We ran PBEsol on HSE06 geometries on a vanadium interstitial in zinc-blende Si$_{0.5}$Ge$_{0.5}$ (an ordered alloy, charge +1, spin 2, about Td symmetry, nucleus: Ge with 4 Si at 2.38 to 2.40 Å, 4.89 Å from the atom with the most spin, mean of 4 alike) (remark: the ground state is unsure; not a gapped ground state in this method) and found that its local spin population from Voronoi analysis is 0.022 electrons.
We ran G0W0@ωB97X-D3(BJ)//ωB97X-D3(BJ) on gaseous Cr(acac)2 (name: bis(acetylacetonato)chromium) (remark: not checked against measurements) and found that its BE of occupied level 19 (levels counted from the highest, degeneracies grouped) is 14.3 eV, its BE of occupied level 20 (levels counted from the highest, degeneracies grouped) is 14.6 eV, its BE of occupied level 21 (levels counted from the highest, degeneracies grouped) is 14.9 eV, its BE of occupied level 22 (levels counted from the highest, degeneracies grouped) is 15.1 eV, its BE of occupied level 23 (levels counted from the highest, degeneracies grouped) is 16.0 eV and its BE of occupied level 24 (levels counted from the highest, degeneracies grouped) is 16.3 eV.
When the reaction MoH2Cp2* → MoHCp2* + H* on Mo/N-terminated β-Mo2N(001) is calculated with harmonic transition-state theory on optB88-vdW//rev-vdW-DF2 (remark: the same calculation in rev-vdW-DF2 missed its lab check on barriers; an adsorbate's ring lies on the surface, and has nearly left its metal; it probably has a faster way to split), the 200 °C forward rate constant, log10(k/s⁻¹) is 8.9, the 300 °C forward rate constant, log10(k/s⁻¹) is 9.7, the 400 °C forward rate constant, log10(k/s⁻¹) is 10.3 and the lg(k$_{rev}$/s⁻¹) at 300 °C, site-normalised, unit coverages is 10.9.
When lone vanadium atom on a free-standing one-layer 1T-ZrS$_2$ membrane with two S vacancies, one in each face and as near each other as possible is calculated with RPBE on r2SCAN+rVV10 geometries (remark: not checked against measurements; the empty opening is metastable; assumes that the spin changes freely), the through-plane migration barrier across the sheet from the landing site is 1.47 eV.
When the reaction Si-O + NH3 → Si-NH2 + H-O of one molecule with one Si-O bond in ZrSiO$_4$ in the amorphous state (lowest of all such bonds tested) is calculated with rev-vdW-DF2 on r2SCAN+rVV10 geometries (remark: barely checked against measurements; a learned potential made the glass; probably about 0.2 eV too low, to judge by coupled cluster on molecules; the search is unsure in glasses with a metal; a higher saddle may lie on the way), the transition-state energy relative to the gas-phase molecule and pristine glass is 0.20 eV.
When gaseous CrO2 (name: chromium dioxide) is calculated with B2GP-PLYP-D3(BJ)//ωB97X-D3(BJ) (remark: this method's mean absolute error is over its lab check's limit; spin-contaminated), the EA (adiabatic) is 2.19 eV.
When an anatase TiO$_2$ supercell of 16 formula units with 1 P substituting for Ti and 1 N for O (stress-free P1 structure, lowest-energy arrangement identified) is calculated with DD-PBE0 on r2SCAN+rVV10 geometries (remark: not checked against measurements), the calculated band gap is 3.34 eV.
We ran PBEsol on r2SCAN geometries on Sb migration by the vacancy mechanism in Ti3SiC2 in P63/mmc (on Si's site, paired with a vacancy of Si) (remark: not checked against measurements; activation energies built on it missed their lab check) and found that its migration energy in the (001) plane is 0.83 eV and its highest saddle-point energy for solute jumps, relative to the most stable solute–vacancy pair is 0.83 eV.
We ran DD-RSH-CAM on Er$_{Mg}$ in ordered Mg$_{0.5}$Zn$_{0.5}$Se in P-4m2 (ordered alloy) and found that its d$_{min}$(Er–Se), q = -1 is 2.69 Å and its Er off-site displacement, q = -1 is 0.35 Å.
When the band of the symmetric N-C stretch of CH3 bonded to N (3 modes per cell) at the reacting site after the step Mg-O-H* + Hf(NMe2)4 → Mg-O-Hf(NMe2)3* + HNMe2 (earlier: MgCp2 binds at O-H and loses Cp as CpH, then H2O replaces the grafted group's Cp with OH, releasing CpH) on hydroxylated α-cristobalite SiO$_2$(101) (single silanols, 4.9 OH/nm²) (lateral cell size 1.6 nm²) is calculated with PBEsol (remark: not checked against measurements; the product may have lower forms), the I$_{IR}$ per cell (E ⊥ surface) is 17 km/mol.
When CoCl on Al/Co-terminated CoAl(110) with 17.6 preadsorbed Co atoms per nm² (simulation cell of 0.91 nm² in the surface plane) is calculated with rev-vdW-DF2 (remark: this method missed its lab check on clean surfaces; an adsorbed state may be short-lived), the E$_{form}$ (ref. Co(s), HCl(g), H$_2$(g)) is -0.86 eV.
When the V$_{Si}$–H$_{i}$ complex in β-silicon nitride in P6$_3$/m (μ$_{tot}$(q = -1) = 0 μB, μ$_{tot}$(q = -2) = 1 μB, q = -1 in a metastable atomic configuration) is calculated with r²SCAN (remark: a lower electronic state was found; one charge is never the lowest (negative U); such barriers missed their lab check, and real ones can be far lower), the E$_b$,p (classical, CC diagram, q = -2 before capture) is 0.10 eV and the Marcus hole-capture barrier, q = -2 is 0.10 eV.